{"compound": "gas-phase ion-pair formation e⁻ + BBr3(NCMe) → BBr3⁻ + MeCN⁺ + e⁻", "system": "NCMe: acetonitrile", "method": "B2GP-PLYP-D3(BJ)//ωB97X-D3(BJ)", "remark": "not checked against measurements", "0 K thermochemical limit for the reaction [eV]": 11.69}
{"compound": "gas-phase ion-pair formation e⁻ + C5Me5H → C9H13⁺ (SMILES CC1=C(C)C(C)=C(C)[CH]1) + CH3⁻ + e⁻", "system": "parent molecule: pentamethylcyclopentadiene", "method": "ωB97M-V//ωB97X-D3(BJ)", "remark": "not checked against measurements; a ground state's spin is unsure", "0 K thermochemical limit for the reaction [eV]": 9.96}
{"compound": "gas-phase dissociative electron attachment e⁻ + HfCl3(OPh) → HfCl3⁻ + OPh", "method": "ωB97M-V//ωB97X-D3(BJ)", "remark": "not checked against measurements", "0 K thermochemical limit for the reaction [eV]": 3.25}
{"compound": "the gas-phase dissociative ionization e⁻ + NiCl2(thf) → NiCl(thf) + Cl⁺ + 2 e⁻", "system": "thf: tetrahydrofuran", "method": "B2GP-PLYP-D3(BJ)//ωB97X-D3(BJ)", "remark": "not checked against measurements; the double hybrid and the other functionals disagree", "0 K thermochemical limit for the reaction [eV]": 15.73}
{"compound": "gas-phase dissociative ionization e⁻ + BH2Et → BH2 + C2H5⁺ + 2 e⁻", "method": "r2SCAN-D4//ωB97X-D3(BJ)", "remark": "not checked against measurements", "0 K thermochemical limit for the reaction [eV]": 12.31}
{"compound": "the gas-phase dissociative ionization e⁻ + MoCl(NCMe)2 → Mo(NCMe)2⁺ + Cl + 2 e⁻", "system": "NCMe: acetonitrile", "method": "r2SCAN-D4//ωB97X-D3(BJ)", "remark": "not checked against measurements", "0 K thermochemical limit for the reaction [eV]": 8.42}
{"compound": "dissociative electron ionisation of an isolated SnCl₂Br molecule giving neutral SnCl₂, Br⁺ and 2 outgoing electrons", "method": "ωB97M-V//ωB97X-D3(BJ)", "remark": "not checked against measurements", "0 K thermochemical limit for the reaction [eV]": 12.98}
{"compound": "the gas-phase ion-pair formation e⁻ + RhOI → RhO⁺ + I⁻ + e⁻", "method": "ωB97M-V//ωB97X-D3(BJ)", "remark": "not checked against measurements", "0 K thermochemical limit for the reaction [eV]": 7.79}
{"compound": "gas-phase dissociative attachment (e + CF₃CH=CHCF₃ → H + CF₃CHCCF₃⁻)", "system": "parent molecule: (E)-1,1,1,4,4,4-hexafluoro-2-butene", "method": "CCSD(T)//ωB97X-D3(BJ)", "remark": "not checked against measurements", "0 K thermochemical limit for the reaction [eV]": 2.15}
{"compound": "gas-phase electron–YOF collision process yielding the YO⁺ fragment ion, a neutral F atom and 2 free electrons", "method": "B2GP-PLYP-D3(BJ)//ωB97X-D3(BJ)", "remark": "not checked against measurements", "0 K thermochemical limit for the reaction [eV]": 11.98}
{"compound": "electron-induced ion-pair dissociation of gaseous W(C₆H₆)(CO)₂ into CO⁺ and W(C₆H₆)(CO)⁻", "method": "r2SCAN-D4//ωB97X-D3(BJ)", "remark": "not checked against measurements; a ground state's spin is unsure", "0 K thermochemical limit for the reaction [eV]": 15.48}
{"compound": "the gas-phase dissociative electron attachment e⁻ + CHClI → CHCl⁻ + I", "method": "r2SCAN-D4//ωB97X-D3(BJ)", "remark": "not checked against measurements", "0 K thermochemical limit for the reaction [eV]": 1.22}
{"compound": "gas-phase dissociative ionization e⁻ + SiCl(NMe2)3 → Si(NMe2)3⁺ + Cl + 2 e⁻", "method": "B2GP-PLYP-D3(BJ)//ωB97X-D3(BJ)", "remark": "not checked against measurements", "0 K thermochemical limit for the reaction [eV]": 9.86}
{"compound": "gas-phase ion-pair formation e⁻ + Ru(allyl)(CO)2 → Ru(CO)2⁺ + allyl⁻ + e⁻", "method": "r2SCAN-D4//ωB97X-D3(BJ)", "remark": "not checked against measurements", "0 K thermochemical limit for the reaction [eV]": 10.29}
{"compound": "gas-phase ion-pair formation e⁻ + FeCpMe(CO) → FeMe(CO)⁺ + Cp⁻ + e⁻", "method": "PBE0-D3(BJ)//ωB97X-D3(BJ)", "remark": "not checked against measurements", "0 K thermochemical limit for the reaction [eV]": 8.51}
{"compound": "gas-phase electron-impact dissociative ionization AsI + e⁻ → As⁺ + I + 2e⁻", "method": "CCSD(T)//ωB97X-D3(BJ)", "remark": "not checked against measurements; an atom's spin-orbit lowering may be too small", "0 K thermochemical limit for the reaction [eV]": 11.71}
{"compound": "gas-phase dissociative ionization e⁻ + Ru(cod)(CO)2 → Ru(cod)(CO) + CO⁺ + 2 e⁻", "system": "cod: 1,5-cyclooctadiene", "method": "PBE0-D3(BJ)//ωB97X-D3(BJ)", "remark": "not checked against measurements", "0 K thermochemical limit for the reaction [eV]": 15.85}
{"compound": "gas-phase dissociative ionization e⁻ + InH3(NMe3) → InH3⁺ (as loosely held pieces) + NMe3 + 2 e⁻", "method": "ωB97M-V//ωB97X-D3(BJ)", "remark": "not checked against measurements", "0 K thermochemical limit for the reaction [eV]": 10.57}
{"compound": "the gas-phase dissociative electron attachment e⁻ + RuCl(OH) → Ru(OH) + Cl⁻", "method": "B2GP-PLYP-D3(BJ)//ωB97X-D3(BJ)", "remark": "not checked against measurements", "0 K thermochemical limit for the reaction [eV]": 0.68}
{"compound": "the gas-phase ion-pair formation e⁻ + MoBr2(CO)2 → MoBr2(CO)⁻ + CO⁺ + e⁻", "method": "r2SCAN-D4//ωB97X-D3(BJ)", "remark": "not checked against measurements", "0 K thermochemical limit for the reaction [eV]": 13.40}
{"compound": "electron-induced ion-pair dissociation of gaseous W(C₆H₆)(CO)₂ into C₆H₆⁺ and W(CO)₂⁻", "method": "r2SCAN-D4//ωB97X-D3(BJ)", "remark": "not checked against measurements", "0 K thermochemical limit for the reaction [eV]": 10.77}
{"compound": "gas-phase electron–IrCl₃Br collision process yielding the IrCl₃⁺ fragment ion, a neutral Br atom and 2 free electrons", "method": "B2GP-PLYP-D3(BJ)//ωB97X-D3(BJ)", "remark": "not checked against measurements; includes a large, rough spin-orbit shift; a ground state's spin is unsure", "0 K thermochemical limit for the reaction [eV]": 11.09}
{"compound": "gas-phase dissociative ionization e⁻ + PtMe2(cod) → PtMe2 + cod⁺ + 2 e⁻", "system": "cod: 1,5-cyclooctadiene", "method": "r2SCAN-D4//ωB97X-D3(BJ)", "remark": "not checked against measurements", "0 K thermochemical limit for the reaction [eV]": 10.88}
{"compound": "gas-phase dissociative ionization e⁻ + Si(OH)2(OEt) → Si(OH)(OEt)⁺ + OH + 2 e⁻", "method": "B2GP-PLYP-D3(BJ)//ωB97X-D3(BJ)", "remark": "not checked against measurements", "0 K thermochemical limit for the reaction [eV]": 11.95}